| Crystal | Symmetry | System | Functional | Remark | Result |
|---|---|---|---|---|---|
| CHOH adsorbed on Ru(0001) with an O precoverage of 5.9 nm⁻² | - | lateral cell area: 1.02 nm² | optB88-vdW//rev-vdW-DF2 | the same calculation in rev-vdW-DF2 missed its lab check on clean surfaces | formation energy (against CH4(g), H2O(g) and H2(g)) 1.20 eV |
| elementary step Al(C2H5)3I(ads) + Cu(ads) → Al(C2H5)2I(ads) + Cu(C2H5)(ads) on η2-CuAl(001) (Al/Cu termination, axes b < c < a) | - | - | harmonic transition-state theory on RPBE//rev-vdW-DF2 | the path's real top is probably higher; only an estimate, as no saddle converged | log10 of the forward rate constant in s⁻¹ (200 °C, per site at unit coverages) 4.6; log10 of the forward rate constant in s⁻¹ (300 °C, per site at unit coverages) 6.0; log10 of the forward rate constant in s⁻¹ (400 °C, per site at unit coverages) 7.0; log10 of the backward rate constant in s⁻¹ (300 °C, per site at unit coverages) 0.5 |
| gaseous In(C8H13O3)3 (C8H13O3 has SMILES CC([O-])=CC(=O)OC(C)(C)C) | - | from the crystal with space group P21/c, 4 formula units per primitive cell, hypothetical packing copied from the Fe analogue | rev-vdW-DF2 | - | dipole moment 4.11 D; mean In-O bond length 2.160 Å |
| HF-assisted hydrolysis of the B-O bond in B(OH)2-OSi(OH)3 (a borosilicate glass cluster model) in aqueous solution | - | 3 additional explicit water molecules, 1 M etchant, associative mechanism | LC-ωPBE-D3(BJ)/SMD//B3LYP-D4 | this method missed its lab check | Gibbs energy of the intermediate relative to the separated reactants (adduct, 25 °C) 37.1 kJ/mol |
| the fourth transition state in the aqueous cleavage of the Si-N bond of SiF3-NHSi(OH)3 (a cluster model of silicon nitride) by acid hydrolysis with H3O⁺ | - | 3 further explicit waters, etchant at 1 mol/L, associative path; at this point: Si-N breaks | B3LYP-D4/C-PCM | - | Si-N distance (bond to the leaving group) 2.584 Å; magnitude of the imaginary frequency 60 cm-1 |
| a-Ga-Zn-O (cation ratio Ga:Zn = 1:5) | - | O atom (bonded to 4 Zn; 3.74 Å from the defect) (the lower in coupling of 2 such) at an O vacancy (charge 0; the missing O was bonded to 4 Zn; nearest metals Zn at 1.5 Å, Zn at 1.5 Å, Zn at 1.9 Å, Zn at 2.4 Å and Zn at 3.4 Å) | r²SCAN | such values missed their lab check; a learned potential made the glass | quadrupole coupling C_Q of ¹⁷O -2.52 MHz; field-gradient asymmetry η 0.26 |
| HfSiO4 | I41/amd | vanadium (V, which isn't a vacancy) on Si's site | HSE06 | this method missed its lab check | highest stable charge 1 e; lowest stable charge -2 e |
| NiAl | Pm-3m | He at a vacancy trap on the Ni sublattice, He adjacent to 8 Al and 6 Ni | r²SCAN | rough, from a coarse k-mesh | relaxation volume 1.4 Å³ |